Crystal, Symmetry, Method, Result
LaCuSb, P-6m2, r²SCAN, field gradient Vzz (La) 2.97 ×10²¹ V/m²; field gradient's asymmetry (La) 0.00; quadrupole coupling size (La) 14.8 MHz; highest NQR line (La) 3.17 MHz; field gradient Vzz (Cu) 1.18 ×10²¹ V/m²; field gradient's asymmetry (Cu) 0.00
Ga3RhY2, No. 194, r²SCAN, field gradient Vzz (Y) 1.80 ×10²¹ V/m²; field gradient's asymmetry (Y) 0.00; field gradient Vzz (Rh) 4.42 ×10²¹ V/m²; field gradient's asymmetry (Rh) 0.00; field gradient Vzz (Ga) -7.36 ×10²¹ V/m²; field gradient's asymmetry (Ga) 0.37
Nb2TaIn2S6, No. 155, r²SCAN+rVV10, field gradient Vzz (S) 1.88 ×10²¹ V/m²; field gradient's asymmetry (S) 0.79; quadrupole coupling size (S) 3.15 MHz; highest NQR line (S) 1.73 MHz
PtRh4Cr, No. 47, r²SCAN, field gradient Vzz (Cr) 0.91 ×10²¹ V/m²; field gradient's asymmetry (Cr) 0.80; quadrupole coupling size (Cr) 3.29 MHz; highest NQR line (Cr) 1.81 MHz
CH3NdO7S, No. 78, r²SCAN+rVV10, field gradient Vzz (C) 4.49 ×10²¹ V/m²; field gradient's asymmetry (C) 0.56; field gradient Vzz (S) 0.85 ×10²¹ V/m²; field gradient's asymmetry (S) 0.69; quadrupole coupling size (S) 1.43 MHz; highest NQR line (S) 0.769 MHz
SrRu2Sn2B, P4/mmm, r²SCAN, field gradient Vzz (Sr) -1.79 ×10²¹ V/m²; field gradient's asymmetry (Sr) 0.00; quadrupole coupling size (Sr) 13.2 MHz; highest NQR line (Sr) 2.20 MHz; field gradient Vzz (Ru) 4.41 ×10²¹ V/m²; field gradient's asymmetry (Ru) 0.51
MnLiNaO3, No. 12, r²SCAN+U, field gradient Vzz (Li) 0.25 ×10²¹ V/m²; field gradient's asymmetry (Li) 0.39; quadrupole coupling size (Li) 0.243 MHz; highest NQR line (Li) 0.125 MHz; field gradient Vzz (Mn) 1.79 ×10²¹ V/m²; field gradient's asymmetry (Mn) 0.16
Fr2CdS2, Ibam, r²SCAN+rVV10, field gradient Vzz (Fr) -11.9 ×10²¹ V/m²; field gradient's asymmetry (Fr) 0.65; field gradient Vzz (Cd) -3.94 ×10²¹ V/m²; field gradient's asymmetry (Cd) 0.15; field gradient Vzz (S) -6.29 ×10²¹ V/m²; field gradient's asymmetry (S) 0.08
YCrF7, P21/c, r²SCAN+U, field gradient Vzz (Y) -4.82 ×10²¹ V/m²; field gradient's asymmetry (Y) 0.56; field gradient Vzz (Cr) -10.9 ×10²¹ V/m²; field gradient's asymmetry (Cr) 0.12; quadrupole coupling size (Cr) 39.4 MHz; highest NQR line (Cr) 19.7 MHz
PtAcBr, No. 164, r²SCAN+rVV10, field gradient Vzz (Ac) 0.182 ×10²¹ V/m²; field gradient's asymmetry (Ac) 0.06; field gradient Vzz (Br) -2.37 ×10²¹ V/m²; field gradient's asymmetry (Br) 0.00; quadrupole coupling size (Br) 17.7 MHz; highest NQR line (Br) 8.85 MHz
InAg5Sr6, No. 71, r²SCAN, field gradient Vzz (In) 2.49 ×10²¹ V/m²; field gradient's asymmetry (In) 0.20; quadrupole coupling size (In) 46.5 MHz; highest NQR line (In) 7.73 MHz
AlTi2Sb3, No. 115, r²SCAN, field gradient Vzz (Ti) 1.48 ×10²¹ V/m²; field gradient's asymmetry (Ti) 0.63; quadrupole coupling size (Ti) 8.82 MHz; highest NQR line (Ti) 1.81 MHz; field gradient Vzz (Al) -2.61 ×10²¹ V/m²; field gradient's asymmetry (Al) 0.00